We ran r²SCAN+rVV10 on C₁₄H₁₆O₂ [P1̄] and found that its E(VB) − E(VB−1) is 0.19 eV.
We ran r2SCAN on ScPd6Al [P4/mmm] and found that its volume is 15.1 Å³/atom.
When NbSi [Pnma] is calculated with r2SCAN, the hyperbolic window width is 0.00 eV and the interband ε_2 averaged over 800–2500 nm is 35.
When MgSr [Cmcm] is calculated with r2SCAN, the Sr 4d PDOS at E_F (states/eV/Sr atom) is 1.23.
When VZrNaO₅ [C2/c] is calculated with r2SCAN, the electron effective mass m* along a direction tilted 17° from the reciprocal axis a* is 1.1 m_0, the electron mass parallel to the b-axis is 1.5 m_0 and the conduction-band effective mass at 17° from the c axis is 3.1 m_0.
When CaSe₂O₅ [Pbcn] is calculated with r²SCAN shifted to the HSE06 gap, the refractive index n (λ → ∞) is 1.79, the ε_inf is 3.22, the refractive index at a wavelength of 589 nm is 1.83, the long-wavelength Δn is 0.102, the refractive-index anisotropy at 589 nm is 0.107 and the Abbe value is 33.
When Al₄GaZn₂ [R3̄m] is calculated with r2SCAN, the DOS at E_F is 0.32 per eV per atom.
When Cs3AgMg2Cl8 [P-3m1] is calculated with r²SCAN+rVV10, the volume is 30.9 Å³/atom.
We ran r2SCAN on Ca12Au6Al [Im-3] and found that its R at λ = 450 nm is 49 %, its R at λ = 550 nm is 61 %, its R at λ = 633 nm is 60 % and its R at λ = 650 nm is 61 %.
We ran HSE06 on V₃KF₉ [Amm2] and found that its max abs(m) in V atomic spheres is 1.79 μB.
We ran r²SCAN+U on CrMnO₄ [Cmcm] and found that its occupation n_3d per Mn atom is 5.1, its occupied Mn 3d band centre relative to the VBM is -3.02 eV, its occupation n_3d per Cr atom is 3.9, its occupied Cr 3d band centre relative to the VBM is -5.31 eV, its occupation n_2p per O atom is 4.8 and its occupied O 2p band centre relative to the VBM is -4.11 eV.
We ran HSE06 on C₂₃H₂₂BrN₃O₃ [P1] and found that its calculated lowest direct bandgap is 4.40 eV and its calculated band-gap energy (incl. SOC) is 4.38 eV.